Computed values

Task: estimate the HSE06 on r²SCAN geometries result for an O atom (bonded to 1 In and 2 Ga; 3.30 Å from the defect) at interstitial H (charge -1; as a hydroxyl; nearest metals Ga at 2.3 Å, Ga at 2.6 Å, Ga at 2.7 Å, In at 2.8 Å and Ga at 3.1 Å) in a-InGaO (In:Ga = 1:2) (remark: such values missed their lab check; a learned potential made the glass; metals trap two of the electrons, and in HSE06 such forms are almost never as stable as charge +1; includes a lasting rearrangement of the glass).
Answer: quadrupole coupling C_Q of ¹⁷O 2.40 MHz

Q: What does DFT (r2SCAN) give for an O atom (bonded to 2 In and 1 Ga at 1.83 to 2.18 Å) in amorphous In-Ga-Zn oxide (In:Ga:Zn = 4:1:1) (defect-free, quenched sample 3) (remark: such values missed their lab check; a learned potential made the glass)?
A: The quadrupole coupling C_Q of ¹⁷O is 4.63 MHz and the field-gradient asymmetry η is 0.17.

Q: What does r²SCAN with semicore states give for an O atom (bonded to 1 In and 2 Zn at 1.84 to 2.05 Å) in amorphous 1:1:4 indium-gallium-zinc oxide (defect-free, melt-quenched sample 3) (remark: such values missed their lab check; a learned potential made the glass; the sign means little, as η is near 1)?
A: The quadrupole coupling C_Q of ¹⁷O is 3.57 MHz.

Task: estimate the r²SCAN with semicore states result for an O atom (bonded to 1 In and 3 Zn at 1.90 to 2.17 Å) in a-InZnO (In:Zn = 1:1) (defect-free, melt-quenched sample 1) (remark: such values missed their lab check; a learned potential made the glass).
Answer: quadrupole coupling C_Q of ¹⁷O -1.74 MHz

Q: What does HSE06 on r²SCAN geometries give for an O atom (bonded to 2 In and 2 Ga; 2.70 Å from the defect) at an O vacancy holding one H (charge +1; as H on metal; the missing O was bonded to 3 In and 1 Zn; nearest metals In at 2.1 Å, In at 2.3 Å, In at 2.4 Å, Zn at 2.4 Å and Zn at 3.0 Å) in amorphous InGaZnO4 (remark: such values missed their lab check; a learned potential made the glass)?
A: The quadrupole coupling C_Q of ¹⁷O is 2.06 MHz.

Q: What does HSE06 on r²SCAN geometries give for an O atom (bonded to 4 Zn; 3.21 Å from the defect) at an O vacancy (charge 0; the missing O was bonded to 1 In and 3 Zn; nearest metals Zn at 1.6 Å, Zn at 1.7 Å, In at 2.2 Å, Zn at 2.6 Å and Zn at 3.1 Å) in a-InZnO (In:Zn = 1:5) (remark: such values missed their lab check; a learned potential made the glass)?
A: The quadrupole coupling C_Q of ¹⁷O is -2.06 MHz.

Q: What does r²SCAN with semicore states give for an O atom (bonded to 3 Ga at 1.85 to 1.95 Å) in amorphous 1:2:1 indium-gallium-zinc oxide (defect-free, melt-quenched sample 4) (remark: such values missed their lab check; a learned potential made the glass)?
A: The quadrupole coupling C_Q of ¹⁷O is 6.08 MHz.

Task: estimate the LAK on r²SCAN geometries result for an O atom (bonded to 3 In and 1 Ga; 3.03 Å from the defect) at interstitial H (charge -1; as H on metal; nearest metals In at 1.9 Å, In at 2.3 Å, In at 2.7 Å, In at 3.2 Å and Ga at 3.4 Å) in a-InGaO (In:Ga = 1:1) (remark: such values missed their lab check; a learned potential made the glass; usually not the lowest form at this charge).
Answer: quadrupole coupling C_Q of ¹⁷O 2.00 MHz

Task: estimate the HSE06 on r²SCAN geometries result for an O atom (bonded to 4 In; 3.28 Å from the defect) at interstitial H (charge +1; as a hydroxyl; nearest metals Zn at 2.5 Å, Ga at 2.5 Å, In at 2.6 Å, Ga at 2.7 Å and In at 2.8 Å) in amorphous 2:1:1 indium-gallium-zinc oxide (remark: such values missed their lab check; a learned potential made the glass).
Answer: quadrupole coupling C_Q of ¹⁷O -3.18 MHz

Task: estimate the LAK on r²SCAN geometries result for an O atom (bonded to 3 Ga; 2.56 Å from the defect) at an O vacancy holding one H (charge -1; as H on metal; the missing O was bonded to 3 Ga; nearest metals Ga at 1.9 Å, Ga at 2.0 Å, Ga at 2.6 Å, Ga at 3.2 Å and Ga at 3.4 Å) in amorphous In-Ga oxide (In:Ga = 1:5) (remark: such values missed their lab check; a learned potential made the glass; metals trap two of the electrons, and in HSE06 such forms are almost never as stable as charge +1).
Answer: quadrupole coupling C_Q of ¹⁷O 4.56 MHz

Task: estimate the DFT (r2SCAN) result for an O atom (bonded to 2 In and 2 Zn; 3.35 Å from the defect) at an O vacancy (charge 0; the missing O was bonded to 2 In and 2 Zn; nearest metals Zn at 1.7 Å, Zn at 1.8 Å, In at 2.4 Å, In at 2.7 Å and Zn at 2.7 Å) in amorphous 5:1:3 indium-gallium-zinc oxide (remark: such values missed their lab check; a learned potential made the glass).
Answer: quadrupole coupling C_Q of ¹⁷O -2.57 MHz and field-gradient asymmetry η 0.84

Task: estimate the LAK on r²SCAN geometries result for an O atom (bonded to 1 In and 2 Zn; to 3 In and 1 Zn without the defect; 1.33 Å from the defect) at interstitial H (charge -1; as a hydroxyl; nearest metals Zn at 2.2 Å, In at 2.4 Å, Zn at 2.5 Å, In at 2.6 Å and Zn at 2.6 Å) in a-InZnO (In:Zn = 1:3) (remark: such values missed their lab check; a learned potential made the glass; it may ionize in a larger cell; metals trap two of the electrons, and in HSE06 such forms are almost never as stable as charge +1; includes a lasting rearrangement of the glass; the sign means little, as η is near 1).
Answer: quadrupole coupling C_Q of ¹⁷O -2.23 MHz

Task: estimate the LAK on r²SCAN geometries result for an O atom (bonded to 1 In, 2 Ga and 1 Zn at 1.87 to 2.23 Å) in amorphous 2:2:1 indium-gallium-zinc oxide (defect-free, melt-quenched sample 4) (remark: such values missed their lab check; a learned potential made the glass).
Answer: quadrupole coupling C_Q of ¹⁷O 3.17 MHz

Q: What does DFT (r2SCAN) give for an O atom (bonded to 4 In; 2.69 Å from the defect) at an O vacancy holding two H (charge +2; as one H on metal and a hydroxyl; the missing O was bonded to 4 In; nearest metals In at 2.1 Å, In at 2.2 Å, In at 2.7 Å, In at 3.1 Å and In at 3.5 Å) in a-InZnO (In:Zn = 2:1) (remark: such values missed their lab check; a learned potential made the glass)?
A: The quadrupole coupling C_Q of ¹⁷O is -2.09 MHz and the field-gradient asymmetry η is 0.28.

Q: What does HSE06 on r²SCAN geometries give for an O atom (bonded to 2 In and 1 Ga at 1.82 to 2.15 Å) in amorphous 1:3:2 indium-gallium-zinc oxide (defect-free, melt-quenched sample 7) (remark: such values missed their lab check; a learned potential made the glass)?
A: The quadrupole coupling C_Q of ¹⁷O is 4.95 MHz.

Q: What does DFT (r2SCAN) give for an O atom (bonded to 3 Ga at 1.86 to 1.90 Å) in amorphous 1:4:1 indium-gallium-zinc oxide (defect-free, melt-quenched sample 1) (remark: such values missed their lab check; a learned potential made the glass)?
A: The quadrupole coupling C_Q of ¹⁷O is 5.24 MHz and the field-gradient asymmetry η is 0.14.